Calculated properties

rutile stannic oxide in P4$_{2}$/mnm, substitutional Zn impurity at the Sn site, charge +2, spin 2, about C2v symmetry, nucleus: Sn with 6 O at 2.02 to 2.19 Å, 3.72 Å from the atom with the most spin, mean of 4 alike
functional: r2SCAN on HSE06 geometries
remark: a lower, rearranged state exists; the isotropic part lacks core polarization
a$_{iso}$(¹¹⁹Sn): 39.1 MHz
¹¹⁹Sn dipolar hyperfine coupling T (A∥ = a$_{iso}$ + 2T): 1.05 MHz